First-principles data

[HSE] YNi4Sb2 in P4_2/mnm, No. 136, neutral missing yttrium atom, periodic cell with 28 atoms: density of states within about 0.4 eV of the Fermi level = 0.538 states/eV per atom
[GGA-PBEsol] PdAl in P2_13, No. 198, cobalt dopant on a palladium site, sublattice concentration 1/16: density of states within about 0.4 eV of the Fermi level = 0.336 states/eV per atom
[HSE12s] Ti4TaNb3C8 in C2/m, No. 12, neutral missing niobium atom (site 1 of 2), periodic cell with 48 atoms: density of states within about 0.4 eV of the Fermi level = 0.182 states/eV per atom
[optB88-vdW] Zr2Ir3PtSi4 in C222: density of states within about 0.4 eV of the Fermi level = 0.389 states/eV per atom
[GGA-PBEsol] Fe7Ni2 in P-3m1, No. 164, copper dopant on a nickel site, sublattice concentration 1/8: density of states within about 0.4 eV of the Fermi level = 1.091 states/eV per atom, spin polarisation near the Fermi level = -41.63 %, net spin moment of the cell = 76.06 μB, largest spin moment on one atom = 2.680 μB
[BEEF-vdW] WTiMo2Te8 in P-6m2, No. 187, iodine dopant on a tellurium site (site 1 of 4), sublattice concentration 1/24: density of states within about 0.4 eV of the Fermi level = 0.413 states/eV per atom
[HSE] InCoTiSe3 in P2_1/m, No. 11, neutral indium self-interstitial, periodic cell with 36 atoms: density of states within about 0.4 eV of the Fermi level = 0.105 states/eV per atom, spin polarisation near the Fermi level = -37.50 %, net spin moment of the cell = 10.82 μB, largest spin moment on one atom = 2.037 μB
[r2SCAN+SOC] K3ZrNb2O9 in P-3m1: density of states within about 0.4 eV of the Fermi level = 0.390 states/eV per atom
[GGA-PBEsol] Pd6Ge2As in P31m, No. 157, lead dopant on a germanium site, sublattice concentration 1/12: density of states within about 0.4 eV of the Fermi level = 0.247 states/eV per atom
[r²SCAN] Co6NiCu3 in P3m1, No. 156, palladium dopant on a copper site (site 1 of 3), with 16.7% palladium: density of states within about 0.4 eV of the Fermi level = 0.730 states/eV per atom, spin polarisation near the Fermi level = -61.45 %, net spin moment of the cell = 23.23 μB, largest spin moment on one atom = 1.980 μB
[r2SCAN+D3(BJ)-ATM+SOC] RuRh2Pt6 in C2/m, No. 12: density of states within about 0.4 eV of the Fermi level = 1.374 states/eV per atom
[LAK] Sc2Pd2Sn in P4/mbm, No. 127: density of states within about 0.4 eV of the Fermi level = 0.466 states/eV per atom
[LDA] MgCu2 in P6_3/mmc, No. 194: density of states within about 0.4 eV of the Fermi level = 0.358 states/eV per atom
[r²SCAN] In2B2As3Sb in Cm, No. 8: density of states within about 0.4 eV of the Fermi level = 0.143 states/eV per atom
[BEEF-vdW] MnPdAu4Ni6 in Pmm2: density of states within about 0.4 eV of the Fermi level = 1.251 states/eV per atom, spin polarisation near the Fermi level = -36.34 %, largest spin moment on one atom = 3.448 μB
[rev-vdW-DF2] Y2PdAuAl4 in Amm2, No. 38: density of states within about 0.4 eV of the Fermi level = 0.298 states/eV per atom